{"compound": "VTe2", "system": "sheet, on the lattice of CrTe2", "method": "DFT-PBEsol", "maximum local spin moment [μB]": 0.891}
{"compound": "orthorhombic manganese silicon nitride", "space_group": "Pna21, no. 33", "method": "RPBE", "maximum local spin moment [μB]": 3.701}
{"compound": "orthorhombic CoCrSi", "space_group": "Pnma, no. 62", "method": "DFT-PBE", "maximum local spin moment [μB]": 2.250}
{"compound": "tetragonal ordered Zr0.125Ti0.875Co", "space_group": "I4/mmm, no. 139", "method": "DFT-PBE", "maximum local spin moment [μB]": 0.930}
{"compound": "SrCr2BiO6", "space_group": "R3", "method": "PBE+U", "maximum local spin moment [μB]": 2.810}
{"compound": "defect chalcopyrite manganese gallium sulfide", "system": "spins alternating (001) planes", "method": "DFT-PBE", "maximum local spin moment [μB]": 4.251}
{"compound": "trigonal Nb3Se4Te4V", "space_group": "P3m1, no. 156", "system": "+1% biaxial strain in the (10-10) plane", "method": "DFT-PBE", "maximum local spin moment [μB]": 1.144}
{"compound": "tetragonal Ca2O6RuTi", "space_group": "P4/mmm, no. 123", "method": "DFT-PBE", "remark": "doubtful", "maximum local spin moment [μB]": 0.312}
{"compound": "cubic Mn4O12Pd3Y", "space_group": "Im-3, no. 204", "method": "DFT-r2SCAN", "maximum local spin moment [μB]": 3.400}
{"compound": "tetragonal HfO4V", "space_group": "P-4m2, no. 115", "method": "DFT-PBE", "maximum local spin moment [μB]": 0.872}
{"compound": "tetragonal bismuth iron oxide", "space_group": "P4mm, no. 99", "system": "+1.6% biaxial strain in the (001) plane, other dimensions held", "method": "rev-vdW-DF2", "maximum local spin moment [μB]": 3.694, "ΔE vs. the undeformed cell [meV per atom]": 5.055, "half-trace of the in-plane stress tensor (compression negative) [GPa]": 4.098, "experimental value": "unstrained BiFeO3 (perovskite, R3c): ordered moment 3.7 μB (for Fe, neutron diffraction)"}
{"compound": "monoclinic As4Cl2CrH12I", "space_group": "C2/m, no. 12", "method": "DFT-PBEsol", "maximum local spin moment [μB]": 2.741}
{"compound": "rhombohedral FeNaO6Y2", "space_group": "R-3, no. 148", "method": "DFT (LDA)", "maximum local spin moment [μB]": 2.332, "harmonic average of the effective mass of holes over crystal directions [mₑ]": 0.841}
{"compound": "hexagonal Fe12K2P7", "space_group": "P-6, no. 174", "method": "DFT-PBE", "maximum local spin moment [μB]": 1.400}
{"compound": "tetragonal F12FeP2", "space_group": "I-42d, no. 122", "method": "PBE+U", "maximum local spin moment [μB]": 3.810}
{"compound": "triclinic La4O12Ti2V", "space_group": "P-1, no. 2", "method": "DFT-r2SCAN", "maximum local spin moment [μB]": 0.950}
{"compound": "triclinic Cl5Re2Se4", "space_group": "P1, no. 1", "method": "rev-vdW-DF2", "maximum local spin moment [μB]": 0.780}
{"compound": "monoclinic O6RbTlV2", "space_group": "Pm, no. 6", "method": "DFT-r2SCAN", "maximum local spin moment [μB]": 0.000}
{"compound": "SeTeV", "system": "atomically thin sheet, +2% uniaxial strain along a shortest lattice vector", "method": "r2SCAN+rVV10", "maximum local spin moment [μB]": 1.255, "ΔE vs. the undeformed cell [meV per atom]": 2.824, "σ_2D (uniaxial, tensile positive) [N/m]": 1.284}
{"compound": "Li2CoOF2", "space_group": "P4/nmm", "method": "PBE+U", "maximum local spin moment [μB]": 2.730}
{"compound": "hexagonal Br3CsV", "space_group": "P63/mmc, no. 194", "system": "+4.5% biaxial strain in the (10-10) plane", "method": "HSE06+D3(BJ)", "remark": "not the ground state", "maximum local spin moment [μB]": 2.571, "experimental value": "unstrained Br3CsV (CsNiCl3 type, P63/mmc): ordered moment 1.87 μB (for V, neutron diffraction)"}
{"compound": "orthorhombic C6Ir11Ni2Zn4", "space_group": "Pmmm, no. 47", "method": "DFT-PBE", "maximum local spin moment [μB]": 0.620}
{"compound": "orthorhombic As2Ba2Co3P2", "space_group": "Ibam, no. 72", "method": "DFT-PBE", "maximum local spin moment [μB]": 0.000}
{"compound": "rhombohedral MgNiO6Ti2", "space_group": "R3, no. 146", "system": "+2% biaxial strain in the (0001) plane, other dimensions held", "method": "DFT-HSE06", "maximum local spin moment [μB]": 1.718}